Calculated properties

formula	space group	system	theory	remark	result	lab value
Sn₂Cd₂SSe₃	Pm	lattice fixed to that of Sn₂Ge₂SSe₃	rev-vdW-DF2	-	density of states within about 0.2 eV of the Fermi level 0.086 states/eV per atom	-
TaNbP₂	Pmm2	+1% strain along the [100] axis, no transverse cell relaxation	r²SCAN	-	density of states within about 0.2 eV of the Fermi level 0.161 states/eV per atom	-
B2 CoFe	Pm-3m	-	WC	-	density of states within about 0.2 eV of the Fermi level 0.760 states/eV per atom; mean Fermi velocity 3.743 10⁵ m/s; spin polarisation near the Fermi level -58.81 %; largest spin moment on one atom 2.724 μB	ordered moment 3.05 μB (ordered CsCl type, for Fe, approximate)
Pt₂Ni₂GeSi₃	Pm	-	SCAN	-	density of states within about 0.2 eV of the Fermi level 0.247 states/eV per atom	-
Au3Cd2	C2/m	+1% uniaxial strain along [010]	GGA-PBE	-	density of states within about 0.2 eV of the Fermi level 0.260 states/eV per atom	-
Zr₃TaC₄	Pm-3m	-	LDA	-	density of states within about 0.2 eV of the Fermi level 0.210 states/eV per atom	-
WMoN	I-4m2	-	r²SCAN	-	density of states within about 0.2 eV of the Fermi level 0.590 states/eV per atom	-
GaVAs₂I₂	Cm	lattice fixed to that of AlVAs₂I₂	PBE+D3(BJ)	-	density of states within about 0.2 eV of the Fermi level 0.424 states/eV per atom; spin polarisation near the Fermi level 25.65 %; largest spin moment on one atom 0.705 μB	-
ScGe₂BiSe₅	P3m1	-1% equibiaxial strain in (0001)	LDA	doubtful: the average over energy may be far from the value at the Fermi level itself, and can even change the other way	density of states within about 0.2 eV of the Fermi level 0.235 states/eV per atom	-
Ta₃Ru₂	P4/mmm	-0.5% equibiaxial strain in (100)	GGA-PBEsol	-	density of states within about 0.2 eV of the Fermi level 0.944 states/eV per atom; energy relative to the unstrained cell 0.019 meV/atom; mean in-plane stress, positive in tension 0.065 GPa	-
B2 CuZr	-	-	GGA-PBE	-	density of states within about 0.2 eV of the Fermi level 1.279 states/eV per atom; mean Fermi velocity 3.031 10⁵ m/s; spin polarisation near the Fermi level -8.42 %; largest spin moment on one atom 0.170 μB	-
WP2	C2/m	+2% biaxial strain in the (100) plane	PW91	-	density of states within about 0.2 eV of the Fermi level 0.273 states/eV per atom	-
ThCo₂Sn₂	P4/nmm	ferromagnetic (110) planes stacked antiferromagnetically	r²SCAN	-	density of states within about 0.2 eV of the Fermi level 0.788 states/eV per atom; spin polarisation near the Fermi level -2.12 %; largest spin moment on one atom 1.036 μB	-
AgNiAsBr	R3m	3 GPa	GGA-PBE	-	density of states within about 0.2 eV of the Fermi level 0.630 states/eV per atom; mean Fermi velocity 3.390 10⁵ m/s	-
Ba₂LaIrO₆	Fm-3m	-	GGA-PBEsol	-	density of states within about 0.2 eV of the Fermi level 0.403 states/eV per atom; spin polarisation near the Fermi level -69.35 %; largest spin moment on one atom 1.122 μB	-
TaMoTe₄	P-6m2	-1.2% equibiaxial strain in (0001)	GGA-PBE	-	density of states within about 0.2 eV of the Fermi level 0.567 states/eV per atom	-